Computed values

| Crystal | Symmetry | System | measured | Theory | Result |
|---|---|---|---|---|---|
| YbMnZnSb2 | P3m1 | - | - | r2SCAN | ρ 7.05 g cm⁻³; cohesive energy 2.94 eV atom⁻¹; electronic DOS g(EF) 0.121 per eV per atom |
| rubidium hexafluorobismuthate | R-3 | - | - | PBE | ρ 4.40 g cm⁻³; energy relative to competing phases -203 meV/atom; cohesive energy 3.50 eV atom⁻¹ |
| Sn2Cu2Gd | P4/nmm | - | - | r2SCAN | ρ 8.49 g cm⁻³; energy relative to competing phases 20 meV/atom; cohesive energy 4.04 eV atom⁻¹; electronic DOS g(EF) 0.30 per eV per atom |
| tricalcium silicate | P4/mmm | non-spin-polarized | Ca3SiO5 (hatrurite, R3m): density 3.139 g/cm³ (298 K) | r2SCAN | ρ 3.70 g cm⁻³; cohesive energy 5.97 eV atom⁻¹ |